First-principles data

According to r2SCAN meta-GGA, a film, in (110) orientation, of TiH2 (≈8 Å thick, Ti → Lu substitution at the outermost Ti sites) has a work function of 2.84 eV.